DFT results

PBE+rVV10L run on L10 PtPd (P4/mmm), neutral Pd-on-Pt antisite, under -0.5% of biaxial strain in the (001) plane, 32-atom cell, Pd-rich (remark: doubtful: it includes the strain energy of another functional's geometry) finished: defect formation energy = -0.02 eV
SevenNet-0 (machine-learned potential) run on PdHf₂ (I4/mmm), neutral antisite Pd on the Hf sublattice (Pd_Hf), Hf-rich case, periodic cell with 27 atoms finished: defect formation energy = 1.46 eV
PET-MAD-S 1.6 (machine-learned potential) run on Pt4GeSi3 (Pmc21), neutral Si interstitial, 32-atom cell, from the pure elements finished: defect formation energy = 3.24 eV
r2SCAN+rVV10 run on GeCr₂SiSe₆, neutral antisite Ge on the Cr sublattice (Ge_Cr) in a sheet, 30 atoms per supercell, pure elements as reference (remark: doubtful: it includes the strain energy of another functional's geometry) finished: defect formation energy = 1.86 eV
DFT-PBEsol run on NbSiC₂ (R3m), neutral vacant Nb site (Va_Nb), 28 atoms per supercell, pure elements as reference (remark: doubtful: it includes the strain energy of another functional's geometry) finished: defect formation energy = 3.73 eV
r2SCAN+D3(BJ) run on ordered Cd₀.₁₂₅Zn₀.₈₇₅S (P3m1), neutral vacant S site (Va_S) (site 8 of 8), 48 atoms per supercell, pure elements as reference finished: defect formation energy = 3.80 eV
PBE+D4 run on BaTe₂ (barium ditelluride) (I4/mcm), neutral vacant Ba site (Va_Ba), Ba-rich case, periodic cell with 24 atoms (remark: doubtful: it includes the strain energy of another functional's geometry) finished: defect formation energy = 4.20 eV
AM05 run on ordered GaSe₀.₅S₀.₅, neutral antisite S on the Se sublattice (S_Se) in a sheet, 48 atoms per supercell, pure elements as reference (remark: doubtful: it includes the strain energy of another functional's geometry) finished: defect formation energy = -0.08 eV
MACE-MPA-0 (machine-learned potential) run on GaHf₂Sb₃ (P4̄m2), neutral interstitial B (Bᵢ), 24 atoms per supercell, pure elements as reference finished: defect formation energy = 1.19 eV
SevenNet-l3i5 (machine-learned potential) run on GeSi3O8 (C2/m), neutral O vacancy (site 1 of 3), 36-atom cell, from the pure elements finished: defect formation energy = 5.09 eV
PET-OMat-S (machine-learned potential) run on GeSi5N8 (R-3m), neutral N vacancy (next to 4 Si), 28-atom cell, from the pure elements finished: defect formation energy = 4.18 eV
DFT-r2SCAN run on marcasite-type FeP2 (Pnnm), neutral P-on-Fe antisite, 24-atom cell, P-rich finished: defect formation energy = 2.49 eV
SevenNet-l3i5 (machine-learned potential) run on AlTaTiC (P3̄m1), neutral vacant C site (Va_C) (next to 6 Ta), 32 atoms per supercell, pure elements as reference finished: defect formation energy = 1.93 eV
DFT-r2SCAN run on AlGaCu₂O₄ (C2/m), neutral vacant Al site (Va_Al), +2.4% biaxial (101̄0) strain, 32-atom supercell, elemental reference states (remark: doubtful: it includes the strain energy of another functional's geometry) finished: defect formation energy = 10.06 eV
DFT (LDA) run on ZnMg₂O₃ (P3̄m1), neutral vacant O site (Va_O) (next to 6 Mg), biaxial ε∥ = +1.2% in (0001) ({111} in cubic indices), 24 atoms/cell, μi from the pure elements finished: defect formation energy = 7.43 eV
DFT-PBEsol run on MnNaP (P4/nmm), neutral antisite Mn on the Na sublattice (Mn_Na), 24 atoms per supercell, pure elements as reference finished: defect formation energy = 0.58 eV